First-principles data

| Formula | Case | Functional | Remark | Result |
|---|---|---|---|---|
| the reaction Ru(cymene)(chd)* → Ru(cyclo[C(CH(CH2)(CH3))CHCHC(CH3)CHCH])(chd)* + H* on Ru(10-15) precovered with 0.6 cymene per nm² | 1.69 nm² cell, chd: 1,3-cyclohexadiene, cymene: p-cymene | harmonic transition-state theory on r2SCAN+rVV10//rev-vdW-DF2 | the same calculation in rev-vdW-DF2 missed its lab check on clean surfaces' barriers; an adsorbate's ring lies on the surface, and has nearly left its metal; it may split as it lands; the search may have missed a lower arrangement of the layer; may be too fast, as any rise to the separated fragments isn't counted | log10 of the forward rate constant in s⁻¹ (200 °C) 7.2; log10 of the forward rate constant in s⁻¹ (300 °C) 8.2; log10 of the forward rate constant in s⁻¹ (400 °C) 8.9 |
| the reaction Ir(MeCp)(chd)* → Ir(chd)* + (MeCp)* on Ir(211) precovered with 7.7 NH per nm² | 1.82 nm² cell, chd: 1,3-cyclohexadiene | harmonic transition-state theory on rev-vdW-DF2 | this method missed its lab check on clean surfaces' barriers; an adsorbate's ring lies on the surface, and has nearly left its metal; the barrier may be far too high, as the path may not begin at the reactant's lowest pose; may be too fast, as any rise to the separated fragments isn't counted | log10 of the forward rate constant in s⁻¹ (200 °C) 5.9; log10 of the forward rate constant in s⁻¹ (300 °C) 7.1; log10 of the forward rate constant in s⁻¹ (400 °C) 8.0 |
| reaction H2O2* → 2 OH* on Rh(111) precovered with 2.5 Me-amd per nm² | 1.57 nm² cell, Me-amd: N,N'-dimethylacetamidinate | harmonic transition-state theory on optB88-vdW//rev-vdW-DF2 | the same calculation in rev-vdW-DF2 missed its lab check on clean surfaces' barriers | log10 of the forward rate constant in s⁻¹ (200 °C) 11.9; log10 of the forward rate constant in s⁻¹ (300 °C) 12.0; log10 of the forward rate constant in s⁻¹ (400 °C) 12.0; log10 of the backward rate constant in s⁻¹ (300 °C, per site at unit coverages) -10.5 |
| reaction MoH2(EtCp)2* → MoH2(EtCp)* + (EtCp)* on Mo(110) | - | harmonic transition-state theory on optB88-vdW//rev-vdW-DF2 | the same calculation in rev-vdW-DF2 missed its lab check on barriers; an adsorbate's ring lies on the surface, and has nearly left its metal; it probably has a faster way to split | log10 of the forward rate constant in s⁻¹ (200 °C) 9.7; log10 of the forward rate constant in s⁻¹ (300 °C) 10.2; log10 of the forward rate constant in s⁻¹ (400 °C) 10.6 |
| reaction iPr-amd* → CH3CH(CH3)NC(CH3)NC(CH3)CH3* + H* on Al-terminated Ni2Al3(10-11) | iPr-amd: N,N'-diisopropylacetamidinate | harmonic transition-state theory on RPBE//rev-vdW-DF2 | - | log10 of the forward rate constant in s⁻¹ (200 °C) -3.4; log10 of the forward rate constant in s⁻¹ (300 °C) -0.8; log10 of the forward rate constant in s⁻¹ (400 °C) 1.1; log10 of the backward rate constant in s⁻¹ (300 °C, per site at unit coverages) -1.1 |
| the reaction ZrF4* + H* → ZrF3* + HF* on Al-terminated D023-ZrAl3(110) | - | harmonic transition-state theory on r2SCAN+rVV10//rev-vdW-DF2 | the same calculation in rev-vdW-DF2 missed its lab check on barriers; a lower minimum lies just before the saddle | log10 of the forward rate constant in s⁻¹ (200 °C, per site at unit coverages) -20.8; log10 of the forward rate constant in s⁻¹ (300 °C, per site at unit coverages) -14.6; log10 of the forward rate constant in s⁻¹ (400 °C, per site at unit coverages) -10.3 |
| the reaction SiI3CH2CHCH2* → CH2CHCH2* + SiI3* on Ni/Si-terminated NiSi(010) (axes b < a < c) | - | harmonic transition-state theory on r2SCAN+rVV10//rev-vdW-DF2 | the same calculation in rev-vdW-DF2 missed its lab check on barriers; only an estimate, as no saddle converged | log10 of the forward rate constant in s⁻¹ (200 °C) 6.2; log10 of the forward rate constant in s⁻¹ (300 °C) 7.6; log10 of the forward rate constant in s⁻¹ (400 °C) 8.6; log10 of the reaction probability per collision from the gas (300 °C) 0.0 |
| dissociation of adsorbed NiI2 into NiI* and I* on Al-terminated NiAl(100) | - | harmonic transition-state theory on RPBE//rev-vdW-DF2 | - | log10 of the forward rate constant in s⁻¹ (200 °C) 12.4; log10 of the forward rate constant in s⁻¹ (300 °C) 12.4; log10 of the forward rate constant in s⁻¹ (400 °C) 12.4; log10 of the backward rate constant in s⁻¹ (300 °C, per site at unit coverages) 10.3 |
| dissociation of adsorbed TaNBr4 into adsorbed TaBr4 and adsorbed N on the N-terminated (10-11) surface of ε-TaN | - | harmonic transition-state theory on optB88-vdW//rev-vdW-DF2 | the same calculation in rev-vdW-DF2 missed its lab check on barriers; a lower path, on which other bonds change too, may exist | log10 of the forward rate constant in s⁻¹ (200 °C) -12.8; log10 of the forward rate constant in s⁻¹ (300 °C) -8.3; log10 of the forward rate constant in s⁻¹ (400 °C) -5.2; log10 of the backward rate constant in s⁻¹ (300 °C, per site at unit coverages) -5.5 |
| surface step AlH(N(CH3)2)2* → AlH(N(CH3)2)* + N(CH3)2* on the Al/Ru-terminated RuAl(110) surface | - | harmonic transition-state theory on RPBE//rev-vdW-DF2 | - | log10 of the forward rate constant in s⁻¹ (200 °C) 10.0; log10 of the forward rate constant in s⁻¹ (300 °C) 10.8; log10 of the forward rate constant in s⁻¹ (400 °C) 11.3; log10 of the backward rate constant in s⁻¹ (300 °C, per site at unit coverages) 8.9; log10 of the reaction probability per collision from the gas (300 °C) 0.0 |
| reaction Mo(N(CH3)2)* + H* → Mo* + HN(CH3)2* on Mo/Si-terminated tetragonal MoSi2(110) | - | harmonic transition-state theory on optB88-vdW//rev-vdW-DF2 | the same calculation in rev-vdW-DF2 missed its lab check on barriers; the saddle is only one stage's, and another may be higher; DFT didn't follow the whole path | log10 of the forward rate constant in s⁻¹ (200 °C, per site at unit coverages) 1.0; log10 of the forward rate constant in s⁻¹ (300 °C, per site at unit coverages) 2.9; log10 of the forward rate constant in s⁻¹ (400 °C, per site at unit coverages) 4.3; log10 of the backward rate constant in s⁻¹ (300 °C, per site at unit coverages) 8.5 |
| elementary step W(CH3)6* → W(CH2)(CH3)5* + H* on tetragonal WSi2(112) (Si termination) with CH3 pre-adsorbed at 4.8 per nm² | slab area 1.24 × 10⁻¹⁴ cm² per cell | harmonic transition-state theory on optB88-vdW//rev-vdW-DF2 | the same calculation in rev-vdW-DF2 missed its lab check on clean surfaces' barriers; a lower path, on which other bonds change too, may exist; may be too fast, as any rise to the separated fragments isn't counted | log10 of the forward rate constant in s⁻¹ (200 °C) -9.3; log10 of the forward rate constant in s⁻¹ (300 °C) -5.5; log10 of the forward rate constant in s⁻¹ (400 °C) -2.7; log10 of the reaction probability per collision from the gas (300 °C, if the layer doesn't block it) -18.1 |
| dissociation of adsorbed Si2Cl6 into adsorbed SiCl2SiCl3 and adsorbed Cl on Ni-terminated δ-Ni2Si(100), axes ordered b < a < c, at a CH2CHCH2 precoverage of 1.9 nm⁻² | slab area 1.05 × 10⁻¹⁴ cm² per cell | harmonic transition-state theory on optB88-vdW//rev-vdW-DF2 | the same calculation in rev-vdW-DF2 missed its lab check on clean surfaces' barriers; the saddle is mainly another motion than the bond's breaking; may be too fast, as any rise to the separated fragments isn't counted | log10 of the forward rate constant in s⁻¹ (200 °C) 9.2; log10 of the forward rate constant in s⁻¹ (300 °C) 9.8; log10 of the forward rate constant in s⁻¹ (400 °C) 10.1 |
| MoBr4* ⟶ MoBr3* + Br* on a 7.4 nm⁻² Br-precovered, Si-terminated Mo3Si(110) surface | slab area 1.35 × 10⁻¹⁴ cm² per cell | harmonic transition-state theory on optB88-vdW//rev-vdW-DF2 | the same calculation in rev-vdW-DF2 missed its lab check on clean surfaces' barriers; may be too fast, as any rise to the separated fragments isn't counted | log10 of the forward rate constant in s⁻¹ (200 °C) -16.5; log10 of the forward rate constant in s⁻¹ (300 °C) -11.9; log10 of the forward rate constant in s⁻¹ (400 °C) -8.6; log10 of the reaction probability per collision from the gas (300 °C, if the layer doesn't block it) -24.3 |
| the reaction RhCl(CO)2* → Rh(CO)2* + Cl* on Si-terminated MnP-type RhSi(011) (axes b < a < c) precovered with 12.6 Si per nm² | 1.58 nm² cell | harmonic transition-state theory on optB88-vdW//rev-vdW-DF2 | the same calculation in rev-vdW-DF2 missed its lab check on clean surfaces' barriers; the surface itself rearranges; an adsorbed state may be short-lived; it may split as it lands; the saddle has no imaginary mode on a rigid slab; the search may have missed a lower arrangement of the layer; the saddle is mainly another motion than the bond's breaking; may be too fast, as any rise to the separated fragments isn't counted | log10 of the forward rate constant in s⁻¹ (200 °C) 11.9; log10 of the forward rate constant in s⁻¹ (300 °C) 12.0; log10 of the forward rate constant in s⁻¹ (400 °C) 12.1 |
| dissociation of adsorbed SiCl2N(CH3)2 into SiClN(CH3)2* and Cl* on Si-terminated Mo5Si3(110) | - | harmonic transition-state theory on optB88-vdW//rev-vdW-DF2 | the same calculation in rev-vdW-DF2 missed its lab check on barriers | log10 of the forward rate constant in s⁻¹ (200 °C) 8.0; log10 of the forward rate constant in s⁻¹ (300 °C) 8.9; log10 of the forward rate constant in s⁻¹ (400 °C) 9.6; log10 of the backward rate constant in s⁻¹ (300 °C, per site at unit coverages) 2.7 |